r2SCAN predicts that La3NSe3 (space group C2/m) has a r²SCAN bandgap excluding SOC of 1.80 eV.